Calculations on the (110) face of BaZnP (space group C2/m, #12) (t_film = 11.7 Å) with HSEsol+SOC yield a calculated smallest direct gap of 0.894 eV.
Calculations on the (112̄0) face of BaTaRhO₆ (space group P312, #149) (t_film = 10.5 Å) with PBEsol yield a magnetic moment of 0.00 Bohr magnetons per atom.
With r2SCAN+rVV10, we obtain for the neutral Ni_{Ge} defect in YNiGe (space group Pnma, #62) (calculated in a cell of 24 atoms) an electronic DOS in a window of about ±0.4 eV centered on the Fermi energy of 0.589 states/eV per atom.
Calculations on the (001) face of Nb₂Mo (space group I4/mmm, #139) (t_film = 14.6 Å) with SG4 yield a work function of 3.72 eV.
Calculations on a neutral Au vacancy (next to 8 Ag and 4 Au) in Au3Ag2 (space group P4/m) (30-atom cell) with PBEsol yield an electronic DOS in a window of about ±0.4 eV centered on the Fermi energy of 0.259 states/eV per atom.
With r2SCAN, we obtain for Rb₂ZrCl₆ (space group I4/m, #87) an enthalpy of formation of -2.29 eV/atom.
Calculations on Ti₂Ni₃Si₄ (space group Cmce, #64) with BEEF-vdW yield an electronic DOS in a window of about ±0.4 eV centered on the Fermi energy of 0.482 states/eV per atom.
With r2SCAN, we obtain for LaYCo₂ (space group Amm2, #38) an electronic DOS in a window of about ±0.2 eV centered on the Fermi energy of 0.867 states/eV per atom and an average Fermi velocity of 1.920 10⁵ m/s.
With HLE16, we obtain for MgCdZn4O6 (space group C2/m) an electron band mass of 0.27 m0.
Calculations on the (112̄0) face of RbScHgBr₆ (space group P312, #149) (t_film = 3.5 Å) with PBEsol yield an ionisation energy of 6.64 eV.
Calculations on the (112̄0) face of RbLiHgF₆ (space group P312, #149) (t_film = 5.4 Å) with HSE06 yield an ionisation energy of 8.79 eV.
With HSE06, we obtain for the (001) face of Bi₅Se₈ (space group F4̄3m, #216) (t_film = 6.0 Å) a calculated electronic band gap of 0.00 eV.
With r2SCAN, we obtain for the neutral V_{Rh} defect in SrPdRhGe₂ (space group P4/nmm, #129) (calculated in a cell of 30 atoms) an electronic DOS in a window of about ±0.4 eV centered on the Fermi energy of 0.462 states/eV per atom.
Calculations on a neutral Zn vacancy in CsTlZn2Sb2 (space group P-3m1) (24-atom cell) with vdW-DF-C09 (remark: doubtful) yield a net spin magnetisation per cell of 0.450 μB and a largest local spin magnetic moment μ_spin of 0.110 μB.
Calculations on the (001) face of InHBr (space group C2/m, #12) (t_film = 8.9 Å) with HSE03 yield a calculated electronic band gap of 3.03 eV.
Calculations on Zr substituting for Sc in Mg2Sc3Pd3 (space group P63/mcm) (1 in 12) with r2SCAN yield an electronic DOS in a window of about ±0.4 eV centered on the Fermi energy of 0.707 states/eV per atom.
Calculations on the (010) face of NaC (space group Immm, #71) (t_film = 10.8 Å) with r2SCAN+D3(BJ) yield an EA of 1.83 eV.
With LDA, we obtain for TaNO (space group C2/m, #12) (remark: doubtful) an electron band mass of 1.09 m0.
With PET-OMat-S (machine-learned potential), we obtain for the (100) face of AgAlS₂ (space group Pna2₁, #33) (t_film = 9.9 Å) a surface energy per unit area of 0.41 J/m².
Calculations on the (001) surface of AgS2 (space group Pa-3) (9.2 Å film) with BEEF-vdW yield a work function of 5.39 eV.
Calculations on Ga₆Al₂N₅P₃ (space group Cm, #8) with r2SCAN+D4 yield an electronic DOS in a window of about ±0.4 eV centered on the Fermi energy of 0.027 states/eV per atom.
With PBEsol, we obtain for the (110) surface of W4Mo5 (space group I4/mmm) (20.0 Å film) (remark: doubtful) an electronic DOS in a window of about ±0.2 eV centered on the Fermi energy of 0.621 states/eV per atom.
Calculations on the (101̄0) face of HfIrGe (space group P6₃mc, #186) (t_film = 11.0 Å) with PET-OMat-S (machine-learned potential) (remark: doubtful: the cells may differ in a second way, such as a distortion that only some of them made, so their differences needn't come from the stated change) yield a surface energy per unit area of 1.73 J/m².
With HSE06, we obtain for the neutral Ni_{As} defect in NiSbAs (space group Pmn2₁, #31) (calculated in a cell of 24 atoms) an electronic DOS in a window of about ±0.4 eV centered on the Fermi energy of 0.325 states/eV per atom.
With HSE06, we obtain for the (110) face of NbW₄ (space group C2/m, #12) (t_film = 8.5 Å) (remark: doubtful: it includes the strain energy of another functional's geometry) a surface energy per unit area of 3.89 J/m².
With HSE06, we obtain for a neutral Al vacancy in NbPd5Al (space group P4/mmm) (28-atom cell) an electronic DOS in a window of about ±0.4 eV centered on the Fermi energy of 0.173 states/eV per atom.
Calculations on KTlSe₂ (space group I4/mcm, #140) with PBEsol yield a bulk elastic modulus of 22 GPa.
With HSE06, we obtain for the neutral V_{Cd} defect (site 3 of 4) in Cd₄ZnSe₂Te₃ (space group Imm2, #44) (calculated in a cell of 30 atoms) a calculated maximum bandgap in the neighbourhood of the Fermi energy of 1.268 eV and a calculated gap between the highest occupied and lowest unoccupied levels of 0.000 eV.
With r2SCAN+rVV10+SOC, we obtain for PdCuZn₂ (space group Fm3̄m, #225) an electronic DOS in a window of about ±0.4 eV centered on the Fermi energy of 0.299 states/eV per atom.
Calculations on the Sn_{Si} defect in TiSi₂ (space group P3₂12, #153) (1 in every 18 substituted) with SevenNet-l3i5 (machine-learned potential) yield a substitution energy E_sub of 1.09 eV.
With r2SCAN, we obtain for the neutral V_{N} defect (site 1 of 2) in β-Ta₂N (calculated in a cell of 27 atoms) an electronic DOS in a window of about ±0.4 eV centered on the Fermi energy of 0.450 states/eV per atom.
With LDA, we obtain for Ti₄InN₂S (space group P6̄m2, #187) an electronic DOS in a window of about ±0.4 eV centered on the Fermi energy of 0.501 states/eV per atom.